First-principles data

TiNb2Si6 [C222]
functional: r2SCAN
reflectivity for light of wavelength 450 nm: 50 %
reflectivity for light of wavelength 550 nm: 51 %
reflectivity for light of wavelength 633 nm: 47 %
reflectivity for light of wavelength 650 nm: 46 %

SrCa2S3 [Immm]
functional: r2SCAN
electron effective mass along a: 0.43 m0
electron effective mass along [010]: 0.43 m0
electron effective mass along the c axis: 0.44 m0

CsMgGaF6 [Imma]
functional: r2SCAN shifted to the HSE06 gap
photon energy hν at the 1 per micron onset of direct absorption: 8.49 eV
calculated excess of the optical onset over the energy gap: 0.31 eV
photon energy hν at the 10 per micron onset of direct absorption: 9.45 eV
α at 589 nm (direct transitions only): 0.00 per μm
ideal PCE at 0.5 μm absorber thickness (direct transitions only): 0.0 %

Na3SrEu2BiSb2 [Amm2]
functional: r2SCAN+rVV10
average QTAIM atomic volume of Na: 10.2 Å3
average QTAIM atomic volume of Sr: 22.9 Å3
average QTAIM atomic volume of Eu: 25.6 Å3
average QTAIM atomic volume of Bi: 62.8 Å3
average QTAIM atomic volume of Sb: 55.6 Å3

BaPdPu2S4 [Cmcm]
functional: r2SCAN
nearest-neighbour Pd–S distance: 2.46 Å
nearest-neighbour Pu–S distance: 2.77 Å
nearest-neighbour Ba–S distance: 3.07 Å

La4Ga3 [R-3]
functional: r2SCAN
Re εr at 633 nm wavelength: -4.6
ε2 at 633 nm: 24

AgAs2 [P21/c]
functional: r2SCAN
shortest As–As distance: 2.44 Å
nearest-neighbour Ag–As distance: 2.58 Å

Li4PdNp3S8 [C2/m]
functional: r2SCAN
nearest-neighbour Li–S distance: 2.43 Å
nearest-neighbour Pd–S distance: 2.44 Å
nearest-neighbour Np–S distance: 2.72 Å